Computed values

When (3-aminopropyl)triethoxysilane adsorbed on bare TiN(100) (molecular adsorption, coverage 0.56 nm⁻²) is calculated with r2SCAN+rVV10, the surface deformation energy is 0.15 eV, the molecular deformation energy on adsorption is 0.44 eV, the ΔE_int of the deformed adsorbate and slab is -3.04 eV and the non-local van der Waals contribution to the adsorption energy is -1.11 eV.
When the gas-phase dissociation SnCl2(NMe2)2 → SnCl(NMe2)2 + Cl is calculated with ωB97M-V//ωB97X-D3(BJ) (remark: not checked against measurements), the bond strength (BDE, 0 K) is 3.71 eV.
When an O atom (bonded to 3 In; 3.17 Å from the defect) at an O vacancy holding one H (charge +1; as H on metal; the missing O was bonded to 2 In and 1 Ga; nearest metals Ga at 1.8 Å, In at 2.2 Å, In at 3.0 Å, Ga at 3.7 Å and Ga at 3.7 Å) in a-InGaZnO4 is calculated with r²SCAN (remark: such values missed their lab check; a learned potential made the glass; the sign means little, as η is near 1), the ¹⁷O QCC (C_Q) is 4.19 MHz and the quadrupolar asymmetry parameter η_Q is 0.94.
When H at an interstitial site in amorphous In-Ga oxide (In:Ga = 1:2 at. ratio) (independent structural model 1 with 180 atoms) is calculated with HSE06 + transition-state theory with r2SCAN prefactors (remark: a learned potential made the glass; the activation energy is too high, to judge by measurements), the lg(D / cm² s⁻¹) at 100 °C for q = +1 is -20.5, the lg(D / cm² s⁻¹) at 200 °C for q = +1 is -16.4, the lg(D / cm² s⁻¹) at 300 °C for q = +1 is -13.7 and the lg(D / cm² s⁻¹) at 400 °C for q = +1 is -11.9.
We ran RPBE + transition-state theory with a kT/h prefactor on an O vacancy near the interface of amorphous Al2O3 on amorphous In3GaZn2O8 (2.4 Å into the amorphous In3GaZn2O8 from interface 2, total charge 0, reaction: the O vacancy + H2 → 2 H on its cations) (remark: one path at one site in one model; not checked against measurements) and found that its order of magnitude, log10(k/s⁻¹), of the forward rate with zero-point vibrational energy correction at 125 °C is -2.4, its order of magnitude, log10(k/s⁻¹), of the forward rate with zero-point vibrational energy correction at 400 °C is 4.1, its zero-point-corrected log10 of the reverse reaction rate in s⁻¹ at 125 °C is 8.3 and its zero-point-corrected log10 of the reverse reaction rate in s⁻¹ at 400 °C is 10.4.
We ran r2SCAN+rVV10 on adsorbed ClF3 on the clean (001) surface of C54-TiSi2 (coverage 0.64 per nm², reacted: split into Cl (on Ti) and 3 × F (on Ti), 3 Cl-F bonds opened) (remark: the thin slab distorts; the surface is metastable, as it has a lower form) and found that its net Bader charge on the adsorbate's original atoms is -2.62 e and its ΔWF on adsorption is 1.14 eV.
When Ge on Ga's site next to a vacancy of Ga in beta-Ga2O3 in C2/m (charge 0, spin 1, on the Ga site with 4 O at a mean 1.84 Å and the Ga site with 4 O at a mean 1.84 Å, about C2h symmetry, nucleus: Ge with 6 O at 1.90 to 1.93 Å, part of the defect, 3.72 Å from the atom with the most spin) is calculated with DD-PBE0 on HSE06 geometries (remark: the isotropic part lacks core polarization), the isotropic ⁷³Ge hyperfine constant is 0.27 MHz and the ⁷³Ge axial hyperfine parameter b (defined by A∥ = a + 2b) is -0.06 MHz.
When a surface O atom (bonded to 2 Ru, and to Si of the adsorbate; 0.6 Å above the adsorbate-free surface's top heavy atom) beside reacted SiCl4 (split into Cl2Si (on O and Ru) and 2 × Cl (on Ru)) on Ru(0001), with a quarter layer of O in hcp hollows (2×2) (coverage 0.99 per nm²) is calculated with PBEsol ΔSCF on r2SCAN+rVV10 geometries (remark: its lab check passed, but had no case like this; other products may be lower), the O 1s binding energy (referenced to the Fermi level, calibrated to one measured line) is 530.13 eV.
When an O atom (in HO2; bonded to O, and to 2 Zr of the surface; accepting an H bond from O) of reacted H2O2 (split into HO2 (on Zr) and H (on O)) on hydroxylated monoclinic ZrO2(-111), with 4.5 bridging OH per nm² (coverage 0.75 per nm²) is calculated with r2SCAN ΔSCF on r2SCAN+rVV10 geometries (remark: its lab check passed, but had no case like this; other products may be lower), the initial-state contribution to the O 1s core-level shift relative to the substrate peak is 1.69 eV.
When the ALD surface step Si3H8* + Cl* → SiH3SiH2SiH2* + HCl* on the Ni-terminated δ-Ni2Si(100) slab (b < a < c convention) is calculated with harmonic transition-state theory on RPBE//rev-vdW-DF2 (remark: an adsorbate has partly split; only an estimate, as no saddle converged), the log10 of the forward rate coefficient in s⁻¹ per surface site at 200 °C, for unit coverages of the reactants is -0.3, the log10 of the forward rate coefficient in s⁻¹ per surface site at 300 °C, for unit coverages of the reactants is 2.1, the log10 of the forward rate coefficient in s⁻¹ per surface site at 400 °C, for unit coverages of the reactants is 3.8 and the log10 of the reverse rate constant in s⁻¹ at 300 °C, per site at unit coverages is 3.8.
When a free-standing (001) film of 6 cation layers cut from monoclinic (P21/c) Hf0.5Zr0.5O2 (Hf and Zr in alternate planes, with 1 × (O replaced by NH) on each face per 27 Å² cell) is calculated with r2SCAN+rVV10 (remark: not checked against measurements; sensitive to the arrangement of H), the absolute difference in E_vac between the top and bottom surfaces is 0.13 eV and the change in ionization potential relative to the bare film (from the bulk VBM, averaged over both surfaces) is -1.00 eV.
When an isolated neutral Na–Au atom pair (lowest-energy electronic solution found, interaction potential in units of the bare nucleus–nucleus Coulomb energy) is calculated with scalar-relativistic r2SCAN (remark: not checked against measurements), the screening function at an interatomic distance of 1.2 Å is 0.00420, the screening function at an interatomic distance of 1.3 Å is 0.00292, the screening function at an interatomic distance of 1.4 Å is 0.00199, the screening function at an interatomic distance of 1.5 Å is 0.00132, the screening function at an interatomic distance of 1.6 Å is 0.000833 and the screening function at an interatomic distance of 1.8 Å is 0.000200.
When an N atom (in C6H16HfN2; bonded to 2 C and Hf; one of 2 alike) of the adsorbed product of the step O-Hf(NEtMe)3* + H → O-Hf(NEtMe)2* + HNEtMe (earlier: Hf(NEtMe)4 binds at O-H and loses NEtMe as HNEtMe) on silanol-terminated SiO2 (α-cristobalite, (101) face) with 4.9 single ≡Si–OH sites per nm² (surface coverage 0.61 nm⁻²) is calculated with HSE06 ΔSCF on r2SCAN+rVV10 geometries (remark: its lab check passed, but had no case like this; the product may have lower forms), the N 1s XPS binding energy referred to the vacuum level of the surface before adsorption and calibrated to a single measured peak is 402.87 eV.
We ran ωB97M-V//PBE0-D3(BJ) on the gas-phase reaction AlHMe2 → AlMe2 + H (remark: not checked against measurements) and found that its ΔH_diss(298 K) of the bond is 362.8 kJ mol⁻¹, its ΔG_r at 298 K and 1 bar is 330 kJ mol⁻¹, its ΔG_r at 500 K and 1 bar is 307 kJ mol⁻¹ and its ΔG_r at 700 K and 1 bar is 283 kJ mol⁻¹.
We ran optB88-vdW//r2SCAN+rVV10 on the reaction C6H6N* + H2 → aniline + H* at a full inhibitor layer of aniline (bound by aniline → C6H6N* + ½ H2; 2.0 per nm²) on clean (110) surface of tungsten (1.48 nm² of surface per supercell) (remark: r2SCAN+rVV10 missed its lab check on layers' densities and losses; a barrierless path may exist; the saddle covers only part of the step) and found that its saddle-point energy relative to the isolated reactants is 0.05 eV and its largest barrier from a minimum on the path itself is 1.19 eV.
When the Fe interstitial (Fe(i)) in B-Ta2O5 is calculated with r2SCAN with HSE06 band edges (remark: a lower state may be missing), the ZPL energy for hole capture by the +2 charge state is 2.65 eV, the relaxation energy for hole capture in charge state +2 is 1.00 eV, the average vibrational quantum for hole capture by a center of charge +2 is 60 meV, the lower bound on the electron–phonon coupling strength (Huang–Rhys S) for hole capture at defect charge +2 is 16.6, the classical barrier for nonradiative hole capture in charge state +2 is 0.69 eV and the emission bandwidth at 300 K for hole capture by a center of charge +2 is 0.63 eV.
When the reaction Hf(NMe2)4 → HfC8H24N4(H)* (in which the surface's O-H bond parts, with what it took from the surface in brackets; Hf(NMe2)4 = tetrakis(dimethylamido)hafnium) at a full inhibitor layer of ethanethiol (bound by EtSH + OH* → C2H5S* + H2O; 3.3 per nm²) on amorphous HfO2 with 6.7 OH per nm² (1.19 nm² cell, gas at 10 Pa) is calculated with transition-state theory on HSE06-D3(BJ)//r2SCAN+rVV10 (remark: not checked against measurements; an unconfirmed saddle; one patch of a glass that a learned potential made; with estimated vibrations), the base-10 logarithm of the reverse rate coefficient in s⁻¹ at 250 °C is 9.3 and the log10 of the one-way (forward) rate per site in s⁻¹ at 250 °C, with no reverse reaction is 0.8.
We ran HSE06 on r2SCAN geometries on an O atom (bonded to 2 Ga and 1 Zn; 2.44 Å from the defect) at an O vacancy (charge +2; the missing O was bonded to 2 In, 1 Ga and 1 Zn; nearest metals In at 2.1 Å, Ga at 2.2 Å, Zn at 2.5 Å, Zn at 3.6 Å and In at 3.6 Å) in amorphous In-Ga-Zn-O (In:Ga:Zn = 1:3:2) (remark: such values missed their lab check; a learned potential made the glass) and found that its ¹⁷O QCC (C_Q) is 5.59 MHz.
When a C atom (bonded to 2 H, O and C; one of 3 alike) of gaseous triethoxoantimony (Sb(OEt)3) (isolated molecule) is calculated with r2SCAN+rVV10, the carbon–hydrogen bond length is 1.10 Å, the carbon–oxygen bond length is 1.43 Å and the internuclear distance of the carbon-carbon bond is 1.51 Å.
When cleavage of the PH2–OH bond in gas-phase PH2(OH) is calculated with CCSD(T)//ωB97X-D3(BJ) (remark: not checked against measurements), the bond strength (BDE, 0 K) is 3.75 eV.
When the gas-phase reaction MoH2Cp2 + Si(OH)4 → MoH2(OSi(OH)3)Cp + CpH (second reactant: a molecular model of a silanol, in a model with no Si-H; surface modeled: silica) is calculated with transition-state theory with Eckart tunneling on ωB97M-V//ωB97X-D3(BJ) (remark: not checked against measurements; part of the path wasn't followed, so the barrier may be higher), the high-pressure-limit log₁₀(reaction efficiency per collision) at 100 °C is -28.1, the high-pressure-limit log₁₀(reaction efficiency per collision) at 200 °C is -23.6, the high-pressure-limit log₁₀(reaction efficiency per collision) at 300 °C is -20.6 and the high-pressure-limit log₁₀(reaction efficiency per collision) at 400 °C is -18.5.
We ran HSE06-D3(BJ)//r2SCAN+rVV10 on the reaction H(g) + SiH2Cl* → SiH2* + HCl(g) (abstraction by a radical) at a surface C atom on otherwise H-capped (000-1) surface of the 4H polytype of SiC (an adjacent carbon terminated by hydrogen, lateral cell area 0.98 nm²) (remark: its k-points omit Γ, so the gap may be too wide) and found that its slab LUMO energy relative to vacuum after the reaction step (any gaseous product removed) is -2.38 eV.
We ran r²SCAN on interstitial O at the coincidence interface of B20 CoSi(001) with Ru(0001) (Γ = 1/0.96 atoms/nm², 5:15 interface supercell, twisted by 11.6°, Ru lattice strained 2.5% and -1.4%) (remark: not checked against measurements; an idealized interface, with no sites tried inside the Ru; may not be fully relaxed; the host has moments that may be an artifact; the interface was relaxed in a higher electronic state; the conductor would break within itself first) and found that its free-surface segregation energy from an interstitial site in bulk CoSi (negative if bound) (solute on the Ru fracture surface) is -4.20 eV.
We ran GGA-PBEsol on perovskite-phase SrTiO3 with 1 lanthanum and 1 sodium co-substituted for strontium in every 8 formula units (most stable configuration found, fully relaxed, C2 symmetry, pseudocubic a ≤ b ≤ c) (remark: the same calculation in PBEsol on the r2SCAN+rVV10 structure missed its lab check) and found that its ion-clamped dielectric constant in the a direction is 6.23, its high-frequency dielectric constant along b is 6.23 and its optical permittivity ε_∞ along c is 6.27.